formula; space group; system; theory; surface energy [J/m²]
Ag3In2; P-3m1; (10-10) surface; r²SCAN; 0.8
Ni(NO3)2·2H2O; P21/c; (100) surface; r²SCAN+U+rVV10; 0.3
orthorhombic Ca2LaIr; Pnma; (021)-oriented surface; r²SCAN+rVV10; 0.8
orthorhombic ordered Ba0.5Ca0.5O; Pnma; (011)-oriented surface; r²SCAN; 0.9
orthorhombic Co3Be5; Cmmm; (221)-oriented surface, no spin; r²SCAN; 2.8
rhombohedral CoNiSi4; R-3m; (0001)-oriented surface, no spin; r²SCAN; 1.5
monoclinic Ni4B3; C2/c; (11-1)-oriented surface, no spin; RPBE; 1.7
Mn2FeGe3; Cmmm; (010) surface; r²SCAN; 1.4